Relaxed structures from a DFT study of C on Si's site near the interface of nitrided SiO2 on the polar faces of 4H-SiC

They can include metastable forms and reference structures, such as a clean host or a free molecule. Learned potentials proposed many of the starting structures, and made any amorphous part.

A periodic cell (C167H6N26O124Si243, charge -3, net moment 1 μB), relaxed in HSE06:
566
Lattice="10.6704 11.089 0 -11.524 11.089 0 -0.4669 -0.38 26.8402" pbc="T T T"
C -3.553 11.725 0.611
C 7.553 11.812 0.553
C 3.275 7.298 0.718
C 0.195 7.959 0.711
C 1.598 13.135 0.748
N -0.008 0.278 0.826
C -0.996 3.028 0.837
C -4.784 6.547 0.796
N 8.029 8.659 0.796
C -9.432 13.217 0.752
C -1.415 14.007 0.808
C 0.827 16.103 0.83
C -5.248 17.53 0.759
C 2.856 18.413 0.776
C 1.208 5.08 0.898
N -2.73 8.792 0.946
N -5.689 9.569 0.944
N 5.327 9.593 0.889
N -0.563 10.968 0.942
N -2.322 16.906 0.935
Si -0.579 17.456 0.91
N -1.861 5.863 1.043
N -8.605 10.318 1.014
N 2.423 10.254 0.98
N -6.5 12.48 0.981
N 4.567 12.48 0.957
N -4.432 14.678 1.004
N 6.663 14.723 1.002
N -7.337 15.378 1.01
N 3.768 15.382 1.013
Si 7.099 9.948 1.213
C -0.16 19.266 1.236
Si 5.041 7.864 1.273
Si -1.057 9.29 1.338
Si -4.004 9.993 1.339
Si -1.807 12.214 1.349
Si 9.352 12.258 1.292
Si -3.534 18.184 1.347
Si 0.762 3.34 1.44
Si 2.945 5.524 1.447
Si -3.063 7.091 1.443
Si -6.084 7.871 1.37
Si 1.987 8.555 1.356
Si -6.955 10.786 1.43
Si 4.122 10.764 1.389
Si 1.141 11.412 1.402
Si -9.974 11.482 1.388
Si -4.837 12.993 1.392
Si 6.265 12.991 1.357
Si -7.756 13.699 1.398
Si 3.331 13.686 1.393
Si 0.326 14.43 1.435
Si -2.744 15.264 1.425
Si -2.328 4.168 1.46
Si -0.166 6.26 1.493
Si -5.692 15.851 1.454
Si 5.409 15.877 1.465
Si 2.501 16.618 1.457
Si 1.609 19.743 1.461
C -0.757 20.121 2.015
C 5.003 7.778 3.204
C -0.969 9.242 3.248
C 7.128 10.042 3.187
C -1.84 12.222 3.249
C 9.254 12.246 3.229
C 0.748 3.342 3.316
C -2.272 4.105 3.331
C 2.887 5.571 3.319
C -0.119 6.295 3.346
C -3.119 7.063 3.32
C -6.087 7.785 3.272
C 1.994 8.501 3.255
C -3.961 10.026 3.252
C 4.135 10.747 3.279
C -6.927 10.751 3.319
C -9.921 11.493 3.305
C 1.148 11.472 3.287
C -4.797 12.95 3.284
C 6.281 12.958 3.257
C -7.796 13.69 3.3
C 3.282 13.689 3.289
C 0.316 14.423 3.304
C -2.682 15.186 3.303
C -5.663 15.915 3.326
C 5.427 15.932 3.334
C 2.454 16.663 3.324
C -0.533 17.381 3.281
C -3.537 18.132 3.27
C 1.653 19.621 3.348
C -1.373 20.33 3.282
Si 6.73 8.303 3.83
Si 8.84 10.504 3.799
Si 0.3 1.603 3.89
Si 2.458 3.832 3.925
Si -0.548 4.562 3.933
Si -3.543 5.334 3.947
Si 4.597 6.072 3.906
Si 1.597 6.79 3.921
Si -1.405 7.54 3.928
Si -4.39 8.299 3.91
Si -7.35 9.025 3.947
Si 3.724 9.009 3.865
Si 0.728 9.742 3.895
Si -2.253 10.492 3.88
Si -5.233 11.244 3.924
Si 5.862 11.231 3.873
Si -8.227 11.972 3.926
Si 2.862 11.967 3.91
Si -0.127 12.708 3.901
Si 7.983 13.444 3.892
Si -3.104 13.465 3.902
Si -6.087 14.187 3.92
Si 5.001 14.184 3.908
Si 2.018 14.932 3.919
Si -0.96 15.708 3.885
Si -3.953 16.43 3.912
Si 4.148 17.161 3.933
Si 1.133 17.891 3.896
Si -1.815 18.57 3.88
Si 0.354 20.859 3.92
C 8.85 10.48 5.738
C 0.307 1.615 5.797
C 2.454 3.84 5.816
C -0.545 4.574 5.819
C -3.538 5.331 5.83
C 4.587 6.069 5.803
C 1.593 6.795 5.815
C -1.404 7.541 5.817
C -4.39 8.286 5.814
C 6.702 8.286 5.765
C -7.355 9.018 5.843
C 3.717 9.007 5.782
C 0.732 9.739 5.794
C -2.252 10.484 5.785
C -5.232 11.237 5.824
C 5.854 11.233 5.788
C -8.218 11.972 5.827
C 2.865 11.969 5.807
C -0.123 12.701 5.796
C -3.103 13.448 5.801
C 7.986 13.446 5.796
C -6.082 14.188 5.813
C 5.007 14.189 5.803
C 2.021 14.93 5.811
C -0.97 15.658 5.802
C -3.959 16.416 5.809
C 4.157 17.159 5.823
C 1.17 17.89 5.816
C -1.831 18.627 5.797
C 0.325 20.837 5.822
Si 0.741 3.336 6.41
Si -2.261 4.084 6.409
Si 2.886 5.567 6.415
Si -0.121 6.305 6.415
Si -3.111 7.051 6.436
Si -6.091 7.787 6.448
Si 5.009 7.79 6.406
Si 2.018 8.517 6.423
Si -0.972 9.261 6.423
Si -3.959 10.005 6.428
Si 7.143 9.999 6.382
Si -6.941 10.742 6.444
Si 4.15 10.734 6.407
Si -9.933 11.469 6.411
Si 1.158 11.465 6.402
Si -1.828 12.208 6.401
Si 9.269 12.195 6.38
Si -4.804 12.96 6.429
Si 6.284 12.951 6.412
Si -7.786 13.697 6.421
Si 3.301 13.698 6.411
Si 0.306 14.436 6.404
Si -2.677 15.185 6.398
Si -5.659 15.921 6.418
Si 5.426 15.916 6.429
Si 2.445 16.663 6.417
Si -0.549 17.397 6.391
Si -3.534 18.146 6.401
Si 1.596 19.605 6.436
Si -1.397 20.346 6.394
C -1.404 1.105 8.273
C 0.742 3.342 8.302
C -2.265 4.092 8.288
C -5.245 4.824 8.324
C 2.884 5.568 8.301
C -0.128 6.313 8.297
C -3.109 7.046 8.332
C -6.095 7.778 8.34
C 4.998 7.783 8.31
C -9.082 8.514 8.343
C 2.011 8.515 8.328
C -0.973 9.264 8.321
C -3.963 9.999 8.325
C 7.133 9.998 8.294
C -6.948 10.736 8.342
C 4.144 10.73 8.314
C -9.933 11.463 8.297
C 1.161 11.457 8.288
C -1.83 12.198 8.286
C -4.81 12.959 8.324
C 6.283 12.955 8.312
C -7.784 13.701 8.306
C 3.31 13.697 8.297
C 0.313 14.43 8.298
C -2.692 15.184 8.283
C -5.67 15.917 8.317
C 2.456 16.654 8.306
C -0.555 17.402 8.287
C -3.539 18.139 8.311
C -1.4 20.353 8.306
Si -1 2.837 8.859
Si -3.962 3.593 8.934
Si 1.17 5.099 8.887
Si -1.822 5.805 8.935
Si -2.679 8.775 8.947
Si 5.428 9.499 8.934
Si 2.435 10.239 8.95
Si -11.637 10.986 8.926
Si -0.539 10.989 8.936
Si -3.532 11.725 8.94
Si 7.565 11.719 8.922
Si -6.52 12.464 8.948
Si 4.574 12.458 8.932
Si -9.482 13.173 8.889
Si 1.611 13.173 8.883
Si -1.427 13.935 8.862
Si -4.385 14.691 8.934
Si -7.372 15.424 8.947
Si 3.72 15.419 8.947
Si 0.739 16.192 8.884
Si -2.25 16.901 8.921
Si -5.244 17.642 8.935
Si -0.131 19.114 8.942
Si -3.106 19.865 8.925
Si -4.819 6.546 8.954
Si -7.805 7.281 8.963
Si 3.296 7.284 8.95
Si 0.298 8.025 8.952
Si -5.671 9.498 8.959
Si -8.663 10.24 8.96
C -1.009 2.836 10.713
C 1.622 13.159 10.748
C -1.437 13.928 10.716
C -3.956 3.599 10.833
C 1.169 5.112 10.752
C -1.821 5.802 10.84
C -2.679 8.781 10.843
C 5.417 9.487 10.842
C -11.63 10.996 10.838
C -0.534 10.996 10.845
C -3.532 11.726 10.841
C 7.564 11.724 10.827
C -6.527 12.461 10.845
C 4.568 12.457 10.834
C -9.474 13.161 10.753
C -4.382 14.692 10.834
C 0.742 16.2 10.751
C -2.25 16.894 10.83
C -5.247 17.638 10.838
C -3.107 19.873 10.827
C -4.817 6.544 10.851
C -7.813 7.271 10.873
C 3.283 7.274 10.863
C 0.282 8.02 10.865
C -5.679 9.486 10.861
C -8.67 10.233 10.874
C 2.425 10.231 10.866
C -7.374 15.423 10.861
C 3.723 15.419 10.861
C -0.145 19.11 10.859
Si 0.734 3.338 11.136
Si 0.308 14.428 11.135
Si -1.387 1.145 11.427
Si -2.228 4.063 11.432
Si -3.103 7.048 11.435
Si 7.122 10.002 11.441
Si -1.812 12.239 11.434
Si -4.82 12.968 11.439
Si 6.276 12.962 11.432
Si -2.655 15.159 11.43
Si -3.531 18.142 11.422
Si -5.23 4.821 11.478
Si 2.846 5.546 11.483
Si -0.117 6.278 11.485
Si -6.108 7.752 11.496
Si 4.989 7.755 11.485
Si -9.111 8.498 11.48
Si 1.987 8.498 11.482
Si -0.977 9.285 11.474
Si -3.974 10.003 11.457
Si -6.955 10.731 11.462
Si 4.142 10.727 11.452
Si -9.933 11.488 11.496
Si 1.165 11.488 11.496
Si -7.817 13.695 11.459
Si 3.28 13.691 11.455
Si -5.656 15.917 11.473
Si 2.42 16.631 11.486
Si -0.546 17.369 11.476
Si -1.404 20.374 11.462
C 0.732 3.332 12.862
C 0.308 14.42 12.861
C -1.37 1.173 13.33
C -3.098 7.059 13.301
C -3.987 10.012 13.345
C 7.108 10.011 13.332
C 4.135 10.712 13.347
C -1.796 12.265 13.337
C -4.839 12.977 13.311
C 6.256 12.974 13.305
C -3.524 18.152 13.289
C -2.194 4.049 13.354
C -5.191 4.83 13.397
C 2.82 5.505 13.422
C -0.128 6.254 13.443
C -6.128 7.721 13.421
C 4.967 7.722 13.413
C -9.13 8.488 13.368
C 1.966 8.487 13.372
C -0.987 9.316 13.386
C -6.96 10.715 13.354
C -7.838 13.705 13.369
C 3.261 13.702 13.368
C -2.619 15.142 13.352
C -5.619 15.923 13.392
C 2.397 16.591 13.426
C -0.555 17.343 13.433
C -1.412 20.407 13.375
C -9.934 11.51 13.489
C 1.163 11.509 13.489
Si 0.357 1.843 13.883
Si -2.691 2.357 13.918
Si 2.209 3.739 13.875
Si -0.374 4.383 13.889
Si -3.432 5.331 13.917
Si -1.42 7.584 13.95
Si -7.414 8.985 13.923
Si 3.682 8.983 13.924
Si -2.295 10.56 13.944
Si 8.801 10.556 13.932
Si -5.269 11.254 13.942
Si 5.826 11.251 13.933
Si -0.068 12.933 13.885
Si -3.117 13.452 13.922
Si 1.784 14.827 13.876
Si -0.8 15.475 13.885
Si -3.858 16.426 13.91
Si -1.844 18.677 13.938
Si 4.546 5.961 14.045
Si -4.397 8.265 13.968
Si 6.7 8.266 13.957
Si -8.192 11.98 13.999
Si 2.906 11.979 13.995
Si -6.105 14.217 13.982
Si 4.993 14.214 13.984
Si -6.547 5.959 14.054
Si 1.565 6.735 14.081
Si -10.381 9.748 14.056
Si 0.716 9.747 14.06
Si 1.138 17.825 14.067
C 0.733 3.302 15.175
C 0.308 14.394 15.174
H -4.379 8.26 15.448
H 6.718 8.262 15.437
O -3.135 5.451 15.53
O -7.613 8.943 15.546
O 3.48 8.942 15.549
O -3.563 16.555 15.522
O -2.714 2.187 15.559
O -2.55 10.748 15.58
O 8.543 10.739 15.568
O -7.889 12.057 15.625
O 3.206 12.056 15.621
O -3.139 13.285 15.564
O 4.516 5.659 15.684
N -1.592 7.777 15.663
N -5.226 11.504 15.686
N 5.865 11.499 15.678
N -6.161 14.187 15.743
N 4.942 14.186 15.749
O 4.115 16.753 15.696
N -2.012 18.88 15.65
N 0.729 9.433 15.808
N 1.198 17.891 15.844
N 0.309 20.524 15.803
N 1.629 6.803 15.866
Si 7.486 11.839 16.178
Si -3.607 11.852 16.19
H 0.717 3.273 16.262
Si -8.973 8.441 16.27
Si 2.122 8.448 16.283
Si 4.621 12.55 16.284
Si -6.473 12.553 16.283
H 0.292 14.367 16.262
Si -2.104 6.32 16.42
Si -2.536 17.43 16.409
O -0.734 5.448 16.694
Si -0.623 8.777 16.687
Si -6.529 15.573 16.716
Si 4.579 15.572 16.73
O -1.173 16.544 16.683
Si -1.043 19.873 16.683
Si 0.607 6.265 17.18
Si 0.178 17.354 17.154
O -4.973 5.16 17.702
O -2.872 6.759 17.741
O 0.022 7.689 17.718
O -5.401 16.264 17.651
O -3.315 17.901 17.712
O -0.406 18.773 17.706
O -8.526 8.428 17.798
O 2.561 8.473 17.815
O -1.332 9.688 17.817
O 7.471 11.939 17.757
O -3.619 11.964 17.771
O -7.593 15.008 17.847
O 3.493 15.007 17.839
O -1.733 20.797 17.815
O -6.621 12.598 17.899
O 4.457 12.595 17.9
Si -4.225 6.343 18.504
Si -4.63 17.398 18.491
O 1.136 5.664 18.613
O -5.148 7.669 18.63
O 0.741 16.737 18.562
O 5.973 7.616 18.745
O 0.281 0.665 18.836
O -0.143 11.722 18.811
Si -7.517 13.661 18.763
Si 3.556 13.661 18.756
O -9 13.062 18.972
O 2.071 13.068 18.97
Si -1.087 10.46 19.211
Si -1.508 21.566 19.214
Si -8.646 8.842 19.337
O -5.069 10.326 19.298
O 6.033 10.298 19.298
Si 7.184 11.447 19.259
Si -3.905 11.463 19.272
Si 2.459 8.86 19.364
O -9.037 10.408 19.365
O 2.08 10.43 19.435
Si -9.802 11.82 19.579
Si 1.276 11.828 19.59
Si -5.57 8.819 19.693
Si 5.538 8.807 19.755
O -2.526 10.825 19.767
O 8.569 10.829 19.76
O -4.02 16.719 19.804
O -3.673 5.824 19.921
O -7.158 8.762 19.945
Si 0.66 6.381 20.035
O 3.944 8.748 19.968
Si 0.288 17.42 20.004
O -0.979 6.216 20.13
O 1.417 7.838 20.078
O 6.965 12.797 20.11
O -1.341 17.209 20.137
O 0.991 18.906 20.058
O -4.099 12.796 20.155
O -6.884 13.848 20.226
O 4.169 13.861 20.224
O -0.384 9.809 20.554
O -0.81 20.911 20.555
Si -2.709 16.536 20.736
O -2.197 3.874 20.804
Si -2.317 5.503 20.75
O -2.576 14.919 20.963
O -4.881 8.391 21.076
O 6.2 8.454 21.169
O -10.098 11.94 21.174
O 0.918 11.972 21.175
Si -3.201 2.694 21.307
O 0.893 16.701 21.321
O 1.164 5.677 21.401
Si -3.611 13.739 21.396
Si 4.695 13.683 21.743
Si -10.913 10.682 21.839
Si 0.177 10.67 21.84
Si -6.406 13.678 21.764
O 6.103 14.476 21.849
O -4.983 14.439 21.915
O -3.525 10.331 22.129
O 7.604 10.41 22.146
O -3.111 17.289 22.081
O -2.571 6.062 22.232
O -6.077 12.15 22.2
O 5.029 12.152 22.157
O -2.484 1.836 22.468
Si -4.544 9.131 22.455
Si 6.603 9.212 22.527
O -2.934 12.821 22.545
O -0.601 0.094 22.742
O -7.567 14.197 22.732
O -9.903 9.896 22.82
O 1.262 9.931 22.783
O -1.05 11.06 22.787
O 3.574 14.171 22.774
Si 0.802 16.769 22.939
Si 1.271 5.772 23.013
Si -2.613 11.305 23.03
Si 8.514 11.428 23.004
O -5.863 9.74 23.139
O 5.318 9.826 23.269
O -3.856 8.078 23.414
O -0.713 16.87 23.442
Si -3.89 17.675 23.422
O 1.791 4.338 23.5
Si -3.405 6.546 23.514
O 2.34 6.887 23.465
O 7.309 8.153 23.466
Si -6.294 11.241 23.525
O 1.447 15.418 23.498
Si 4.867 11.341 23.557
O -5.235 16.794 23.605
O 1.621 18.006 23.558
O -4.709 5.622 23.739
O -0.106 6.139 23.758
O -7.858 11.274 23.802
O 3.298 11.313 23.849
Si 3.142 3.638 24.021
Si 2.052 10.348 24.15
Si 2.757 14.696 24.058
Si -9.117 10.351 24.177
O -6.653 7.21 24.485
O 8.156 11.109 24.549
O -2.988 10.895 24.567
O 4.131 4.681 24.746
O 4.57 7.305 24.712
O -2.943 17.462 24.667
Si -5.87 5.837 24.84
Si 5.253 5.837 24.833
O -2.464 6.568 24.802
Si -8.214 7.497 24.806
Si 2.982 7.503 24.811
O -5.453 11.729 24.831
O 5.716 11.988 24.781
O 3.768 15.685 24.834
Si -1.539 16.738 24.843
O 2.578 9.041 24.893
O -8.547 9.054 24.92
O -8.893 13.599 25.042
Si -0.984 6.069 25.124
O -10.032 11.239 25.139
O 2.163 13.583 25.062
O -1.832 15.183 25.081
O 1.115 11.164 25.157
O -0.04 2.216 25.259
O -0.527 13.048 25.262
O -2.805 2.365 25.351
O -3.335 13.195 25.396
O -1.143 4.497 25.473
Si -3.993 11.726 25.567
Si 7.18 11.96 25.551
Si 1.415 1.659 25.74
Si 0.983 12.675 25.726
Si -1.878 13.775 25.808
Si -1.366 2.935 25.871
O 2.505 6.721 26.149
O -0.799 17.371 26.075
O -5.087 6.008 26.229
O -0.321 7.167 26.151
O -5.465 16.872 26.209
O 2.151 17.843 26.205
H 0.778 4.701 26.649
H 0.525 15.615 26.592
